crystal  symmetry  method  mean Bader charge (Au) [e]  mean Bader charge (Ga) [e]  mean Bader charge (Se) [e]
AuGaSe2  I-42m  r2SCAN+rVV10  -0.06  1.04  -0.49